Task: estimate the r²SCAN+rVV10 result for the band of the Si-O stretch of OH bonded to Si (mixed with the motion of the slab's own bonds; 4 modes per cell) at the reacting site after the step In-O-H* + HfCl4 → In-O-HfCl3* + HCl (earlier: InMe3 binds at O-H and loses Me as CH4, then H2O replaces the grafted group's Me with OH, releasing CH4 (twice)) on SiO2(101) (α-cristobalite, 4.9 single silanols/nm²) (1.6 nm² cell) (remark: the product may have lower forms).
Answer: d_avg of the bonds involved in the stretching mode 1.616 Å, interatomic force constant along the bond axis, from the Cartesian Hessian 28.6 eV/Å² and fraction of the band's vibrational character from the assigned motion 78 %